DFT results

hexagonal GaN, Li atom occupying a Ga lattice site, charge 0, Cs but nearly C3v symmetry, local vibrational mode: the 5th highest of 5, in a phonon gap
functional: DFT-r2SCAN
remark: its lab check passed, but had no case like this
harm. freq.: 364 1/cm
harmonic vibrational wavenumber after ⁷Li → ⁶Li substitution of the defect Li atom: 378 1/cm
ν̃_harm (¹⁴N → ¹⁵N at an N 1.99 Å from the defect Li): 362 1/cm

amorphous-phase InGaZnO4, O atom (bonded to 1 In, 1 Ga and 2 Zn; 3.29 Å from the defect) at an O vacancy holding two H (charge +2; as one H on metal and a hydroxyl; the missing O was bonded to 2 Ga and 1 Zn; nearest metals Ga at 1.8 Å, Ga at 1.9 Å, Zn at 2.5 Å, Zn at 3.9 Å and Ga at 3.9 Å)
functional: DFT-r2SCAN
remark: not checked against measurements; a learned potential made the glass; without the cell's charged background, about 0.2 eV higher per unit of positive charge; with the core hole its sign may differ
O 1s binding energy shift in the initial-state approximation, relative to the O mean in the pristine film: 0.26 eV
initial-state O 1s core-level shift (CLS) from the same atom's binding energy in the pristine structure: 0.05 eV

hydroxylated monoclinic ZrO2(-111), with 4.5 bridging OH per nm², carrying the product of Mo(CO)6 → Mo(CO)5* + CO, reaction Mo(CO)5* + H2 → Mo(CO)5(H2) (which leaves the surface), A = 1.33 nm², P = 10 Pa
functional: transition-state theory on r2SCAN+rVV10
remark: not checked against measurements
log10 of the net rate per site in s⁻¹ at 150 °C, ignoring competing reactions: -6.7
log10 of the net rate per site in s⁻¹ at 250 °C, ignoring competing reactions: -4.7
log10 of the net rate per site in s⁻¹ at 350 °C, ignoring competing reactions: -3.4
log10 of the net rate per site in s⁻¹ at 450 °C, ignoring competing reactions: -2.5

isolated Co atom on a suspended pristine GaSe monolayer
functional: r2SCAN+rVV10
remark: this method missed its lab check
E_sheet + E_free atom − E_sheet+atom at the most stable site: 3.49 eV
saddle-point energy for passing through, measured from the free-atom limit: -1.81 eV
most favourable site energy per Co atom relative to bulk Co: 1.40 eV
energy change on moving one Co atom from the bulk to the transition state for crossing the sheet: 3.08 eV

RuAl in Pm-3m, no. 221, S atom occupying an Al lattice site
functional: RPBE
remark: not checked against measurements
formation energy relative to the most stable S site in the extreme Ru-rich limit, where a native defect has zero formation energy: 0.00 eV
formation energy relative to the most stable S site in the extreme Al-rich limit, where a native defect has zero formation energy: 0.04 eV
ΔEf relative to the most stable S site (midpoint chemical potentials): 0.00 eV

hydroxylated β-Ga2O3(010) (starting terminal/bridging OH = 5.8/5.8 nm⁻²) with Cl substituting for OH at a coverage of 11.6 Cl nm⁻², reaction OH(surface) + HCl(g) → Cl(surface) + H2O(g), 1.37 nm² surface cell
functional: HSE06//r2SCAN+rVV10
remark: not checked against measurements; a rebuilt layer, which a real surface needn't reach
mean energy change of the reaction on going from zero to this coverage: -0.03 eV
ΔEr averaged over the coverage interval starting at 8.7 nm⁻² and ending at this coverage: 0.36 eV

anatase cell of 8 TiO2 units with 1 of its titanium atoms replaced by hafnium, (101) film at +2% biaxial strain, space group P1, the ideal anatase cell's axes
functional: r2SCAN+rVV10
remark: not checked against measurements
unit cell parameter a: 3.753 Å
unit cell parameter b: 3.876 Å
c-axis length: 9.816 Å
cell volume per formula unit: 35.68 Å^3
maximum lattice angle deviation from 90°: 1.6 deg

pristine (100) surface of TiN, reaction [C4H9S]* + ZrCl4 → Cl* + [C4H9S]ZrCl3* at a full inhibitor layer of butanethiol (bound by BuSH → C4H9S* + ½ H2; 5.6 per nm²), less one molecule per cell,, 1.78 nm² supercell
functional: optB88-vdW//r2SCAN+rVV10
remark: not checked against measurements; from a constrained structure, not a true saddle; the reference layer relaxed to a lower form
transition-state energy referenced to the reactants at infinite separation: 0.62 eV

gas-phase reaction Hf(nBu)(NMe2)3 → HfH(NMe2)3 + C4H8, C4H8: 1-butene
functional: ωB97M(2)//PBE0-D3(BJ)
remark: not checked against measurements
one-step enthalpic barrier at 298 K: 131.1 kJ mol⁻¹

bare, unpassivated (101) surface of the anatase polymorph of TiO2, surface Ti atom (bonded to 5 O, and to Cl of the adsorbate; 0.7 Å below the adsorbate-free surface's top heavy atom) beside intact adsorbed MoO2Cl2, adsorbed at an areal density of 0.86/nm²
functional: r2SCAN ΔSCF on r2SCAN+rVV10 geometries
remark: its lab check passed, but had no case like this; partly dissociated, with a bond stretched by over 18%; its calibration, in a metal, may not carry over; less sure for a transition metal in a compound
Ti 2p3/2 core ionization energy (relative to the vacuum level of the surface with no adsorbate, calibrated using one experimental peak): 463.55 eV

amorphous-phase In2O3, O atom (bonded to 4 In; 3.47 Å from the defect) at an O vacancy (charge 0; the missing O was bonded to 4 In; nearest metals In at 1.6 Å, In at 1.8 Å, In at 2.4 Å, In at 2.5 Å and In at 3.7 Å)
functional: DFT-r2SCAN
remark: not checked against measurements; a learned potential made the glass; with the core hole its sign may differ
O 1s binding energy shift in the initial-state approximation, relative to the O mean in the pristine film: 0.01 eV
initial-state O 1s core-level shift (CLS) from the same atom's binding energy in the pristine structure: -0.10 eV

RuCl4* + H* → RuCl3* + HCl* step on the (0001) surface of Ru
functional: RPBE//rev-vdW-DF2
remark: this method puts whole depositions too far uphill
reaction energy at infinite separation of the adsorbed species: 1.67 eV

reaction O2* → 2 O* on Ir(111) precovered with 1.2 (MeCp) per nm², surface cell area 1.61 nm²
functional: harmonic transition-state theory on rev-vdW-DF2
remark: this method missed its lab check on clean surfaces' barriers
base-10 logarithm of the forward reaction rate constant in s⁻¹ at 200 °C: 12.3
base-10 logarithm of the forward reaction rate constant in s⁻¹ at 300 °C: 12.4
base-10 logarithm of the forward reaction rate constant in s⁻¹ at 400 °C: 12.5
log10(k_rev/s⁻¹) at 300 °C, per site at unit coverages: -7.0

bare Mo(110), trimethylindium adsorbed on a full inhibitor layer of (dimethylamino)trimethylsilane (bound by SiMe3(NMe2) → SiC5H14N* + ½ H2; 2.0 per nm²), less one molecule per cell,, 1.54 nm² cell
functional: transition-state theory on optB88-vdW//r2SCAN+rVV10
remark: not checked against measurements; with estimated vibrations
activation energy for molecular desorption from the Arrhenius equation at 250 °C: 0.60 eV
common logarithm of k_des in s⁻¹ for the molecularly adsorbed species leaving intact at 150 °C: 9.2
common logarithm of k_des in s⁻¹ for the molecularly adsorbed species leaving intact at 250 °C: 10.6
common logarithm of k_des in s⁻¹ for the molecularly adsorbed species leaving intact at 350 °C: 11.5

MnP-type NiSi(010) / about 5 Å of melt-quenched TaN / MnP-type NiSi(010) junction, arithmetic mean of 3 small samples, bottom-up order, close-packed directions of the two crystals parallel
functional: DFT-r2SCAN
remark: this method missed its lab check; a learned potential made the glass; the film has reacted with the leads
unrelaxed work of separation at the weakest rigid cut: 3.67 J/m²
relaxed separation work at the cut weakest under rigid separation: 2.42 J/m²

O vacancy near an interface of the HfO2/SiO2/Si(110) stack, in the a-HfO2 film, 4.8 Å past its first interface with SiO2 (interface 2 of the stack), site's bonded neighbours: 3 Hf
functional: DFT-HSE06
remark: one site in one model; this method missed its lab check
A_iso(177Hf) of the atom with the highest spin population, q = +1: 458.6 MHz

the reactant complex of the gas-phase ligand exchange BBr3 + AlCl3 → BBr2Cl + AlBrCl2, singlet
functional: r2SCAN-D4//ωB97X-D3(BJ)
remark: not checked against measurements
relative enthalpy ΔH at 298 K (isolated reactants taken as zero): -30.0 kJ mol⁻¹

AuAl in P2_1/m, no. 11, Al self-interstitial, most stable open-site configuration found, dumbbells excluded, monoclinic angle β = 92°
functional: DFT-r2SCAN
relaxation volume V_rel calculated with a supercell of 96 lattice sites: 17.6 Å^3

the gas-phase reaction Ge(dmap)2 → Ge(dmap) + dmap, dmap: 1-dimethylamino-2-propoxo
functional: a collision-limit estimate on ωB97M(2)//PBE0-D3(BJ)
remark: not checked against measurements
upper bound on log10(k∞/s⁻¹) at 200 °C: -23.7
upper bound on log10(k∞/s⁻¹) at 300 °C: -15.8
upper bound on log10(k∞/s⁻¹) at 400 °C: -10.2

AlH(CH3)2* dissociation into AlH(CH3)* and CH3* on the Al-terminated θ-CuAl2(001) surface
functional: optB88-vdW//rev-vdW-DF2
remark: the same calculation in rev-vdW-DF2 missed its lab check
forward barrier Ea,fwd, referenced to the adsorbed reactant: 0.22 eV
saddle-point energy with respect to the gaseous reactant: -1.34 eV

Si(100)-2×1:H, with a single H on every dimer atom, reaction Si-H* + HfCp(NMe2)3 → Si-Hf(C5H5)(NMe2)2* + HNMe2 (HfCp(NMe2)3 = (cyclopentadienyl)tris(dimethylamido)hafnium), 1.18 nm² supercell
functional: rev-vdW-DF2//r2SCAN+rVV10
remark: r2SCAN+rVV10 missed its lab check on barriers
ETS − EIS, with the adsorbed state as initial state (IS): 0.57 eV
transition-state energy referenced to the reactants at infinite separation: -0.07 eV

individual Pt atom on a free-standing 1H-MoS2 monolayer in which O occupies one S site of the upper S plane, adatom arriving from the upper side, at its relaxed position, 81-atom periodic layer
functional: HSE06+rVV10 on r2SCAN+rVV10 geometries
highest occupied level relative to vacuum on the atom side: -6.09 eV
LUMO energy relative to the vacuum level on the atom's side: -4.18 eV

amorphous Ga-Zn oxide (Ga:Zn = 1:2), Zn atom (neighbours O at 1.93, 1.95, 1.98 and 2.16 Å; H at 1.85 Å; nearest metal Zn at 2.77 Å; 1.85 Å from the defect) at interstitial H (charge 0; as H on metal; nearest metals Zn at 1.9 Å, Zn at 1.9 Å, Zn at 2.8 Å, Ga at 2.9 Å and Ga at 3.4 Å)
functional: HSE06 on r2SCAN geometries
remark: a learned potential made the glass; the structure isn't a minimum in HSE06; this form is never the stable one in HSE06
s contribution to the local spin moment in the PAW sphere: -0.011 electrons
p spin population ρp inside the atom's PAW sphere: 0.006 electrons
l = 2 spin population in the atom's PAW augmentation sphere: 0.048 electrons

C-doped Ru(0001)/bilayer graphene coincidence interface, area per solute 0.82 nm², commensurate at 13:16 surface cells, twist angle of 13.9°, in-plane strains of -1% and -1% in the graphene
functional: r2SCAN+rVV10
remark: not checked against measurements; an idealized interface, with no sites tried inside the graphene; may not be fully relaxed
free-surface segregation energy from an interstitial site in bulk Ru (negative if bound) (solute on the graphene fracture surface): 4.85 eV

Co(CH3C(O)CHC(CH2)O)(acac) adsorbed on Si-terminated CoSi2(111), acac: acetylacetonate
functional: optB88-vdW//rev-vdW-DF2
remark: the same calculation in rev-vdW-DF2 missed its lab check
formation energy w.r.t. Co(s) + CH4(g) + H2O(g) + H2(g): 8.89 eV

amorphous Si:H at 10 at.% H concentration (cell composition H12Si108), reaction Si-Si + H2 → Si-H + H-Si of one molecule with one Si-Si bond, lowest-lying among such bonds considered
functional: r2SCAN on r2SCAN+rVV10 geometries
remark: the same calculation in r2SCAN+rVV10 missed its lab check on reaction energies; a learned potential made the glass; some cells of the glass have a lower form
ΔEr with respect to the isolated gas molecule and the empty glass host (exothermic if < 0): -1.23 eV

gaseous TiF2(OH)2, name: difluorodihydroxotitanium
functional: PBE0-D3(BJ)//ωB97X-D3(BJ)
remark: not checked against measurements
IE_v: 12.22 eV
adiabatic ionization potential: 11.32 eV
vertical electron affinity (VEA): 0.12 eV
adiabatic electron affinity EA_ad: 0.87 eV
anion vertical detachment energy: 1.82 eV

reaction Ru(acac)2(CO)2(g) + 4 Al(CH3)2Cl(g) + H2(g) → RuAl2(s) + 2 Al(CH3)Cl2(g) + 2 CH3CCC(CH3)O(g) + 2 CO(g) + 6 CH3(g) + 2 H2O(g), acac: acetylacetonate
functional: r2SCAN+rVV10//rev-vdW-DF2
remark: this method missed its lab check, putting depositions too far uphill
reaction energy from total electronic energies: 14.35 eV
reaction free energy at 200 °C with each gas at 1 bar: 7.79 eV
reaction free energy at 300 °C with each gas at 1 bar: 6.57 eV
reaction free energy at 400 °C with each gas at 1 bar: 5.35 eV

amorphous In-Ga mixed oxide with a molar In-to-Ga ratio of 3:1, O atom (bonded to 2 In and 1 Ga; 2.69 Å from the defect) at an O vacancy holding one H (charge +1; as H on metal; the missing O was bonded to 3 In and 1 Ga; nearest metals In at 2.1 Å, In at 2.4 Å, In at 2.5 Å, Ga at 3.2 Å and Ga at 3.4 Å)
functional: LAK on r2SCAN geometries
remark: such values missed their lab check; a learned potential made the glass; includes a lasting rearrangement of the glass
¹⁷O quadrupole coupling C_Q (eQV_zz/h): 5.27 MHz

clean Ge(001)-(2×1) surface, εxx = εyy = +1.5%, reaction PH3(g) → PH2* + H* (dissociative adsorption) at the two atoms of one dimer (bare Ge and bare Ge), 2.64 nm² surface cell
functional: rev-vdW-DF2//r2SCAN+rVV10
remark: r2SCAN+rVV10 missed its lab check on barriers
surface reaction barrier from the adsorbed reactant, E_act: 0.86 eV
apparent barrier referenced to separated reactants: 0.03 eV
energy barrier of the reverse step: 1.24 eV

Sr–Cs pair (neutral atoms, isolated), most stable electronic state found, plus sign indicates excess positive charge on the Cs side
functional: scalar-relativistic r2SCAN
electric dipole moment at an internuclear distance of 0.35 Å: -1.84 D
electric dipole moment at an internuclear distance of 0.4 Å: 0.17 D
electric dipole moment at an internuclear distance of 0.45 Å: -1.39 D
electric dipole moment at an internuclear distance of 0.5 Å: -2.20 D
electric dipole moment at an internuclear distance of 0.6 Å: -2.04 D
electric dipole moment at an internuclear distance of 0.7 Å: 0.68 D

reaction Al(CH3CH(CH2)CH3)3(g) + Ni(EtCp)2(g) → NiAl(s) + 2 cyclo[C(CHCH3)CHCHCHCH](g) + 3 CH3C(CH2)CH3(g) + 5/2 H2(g)
functional: rev-vdW-DF2
remark: this method missed its lab check, putting depositions too far uphill
reaction energy from total electronic energies: 2.19 eV
reaction free energy at 200 °C with each gas at 1 bar: -2.37 eV
reaction free energy at 300 °C with each gas at 1 bar: -3.17 eV
reaction free energy at 400 °C with each gas at 1 bar: -3.98 eV